Computed values

* AlCdSrF7 (Pnma): DFT-r2SCAN volume 13.4 A^3/atom
* ZnInGeN3 (Pna21): DFT-r2SCAN E_f -0.23 eV atom⁻¹
* Ir2Zn3Sn5 (P-3): DFT-r2SCAN ρ 9.19 g/cm3, formation energy with respect to competing phases 40 meV atom⁻¹, E_coh 3.67 eV atom⁻¹, total DOS at the Fermi energy 0.31 per eV per atom
* HfZn3O5 (Pbcm): DFT-r2SCAN E_f -2.21 eV atom⁻¹
* V3O4 (I4/mmm): DFT-r2SCAN volume 9.8 A^3/atom
* BiLaSbO6 (P21/c): r2SCAN+rVV10 E_f -2.13 eV atom⁻¹
* SnGeO (C2/m): r2SCAN+rVV10 calculated band-gap energy 0.00 eV
* SnCdSb2 (I-42d): r2SCAN+rVV10 ρ 5.73 g/cm3, formation energy with respect to competing phases -5 meV atom⁻¹, E_coh 2.65 eV atom⁻¹, total DOS at the Fermi energy 0.00 per eV per atom
* Cu2Mg2O3 (Pm): DFT-r2SCAN net magnetic moment μ 0.00 Bohr magnetons per atom
* MoLa3O6 (R-3): DFT-r2SCAN volume 16.3 A^3/atom
* Lu2BeO4 (I-42d): DFT-r2SCAN ρ 8.15 g/cm3, formation energy with respect to competing phases 117 meV atom⁻¹, E_coh 6.89 eV atom⁻¹
* Ni3Ba3As4 (C2/m): DFT-r2SCAN ρ 5.96 g/cm3, formation energy with respect to competing phases 24 meV atom⁻¹, E_coh 4.04 eV atom⁻¹, total DOS at the Fermi energy 0.54 per eV per atom
* ZrBaSe3 (Pnma): G0W0@r2SCAN offset of the lowest direct bandgap above the fundamental bandgap in one-shot GW before excitonic corrections 0.00 eV
* distorted perovskite HfSrS3: r2SCANh volume 22.8 A^3/atom
* PtWCl6 (P-1): HSE06+D3 calculated lowest direct bandgap 1.21 eV, ρ 5.50 g/cm3
* InGa7As8 (F-43m): a photovoltaic cell's simulation (drift-diffusion, with HSE06's gap and AMSET on r2SCAN's bands) power conversion efficiency under lamp illumination 2.5 %, FF (lamp illumination) 43 %, short-circuit current density Jsc normalized to lamp irradiance 431 mA/W, PV cell open circuit voltage under lamp irradiation 0.13 V